DFT results

Task: estimate the r²SCAN+SOC result for In₃CuRh₂La₃ (P6̄2m).
Answer: energy of formation -0.72 eV/atom

Q: What does HSE06 give for the (100) surface of KRh2P2 (I4/mmm) (7.8 Å film)?
A: The calculated band gap is 0.00 eV.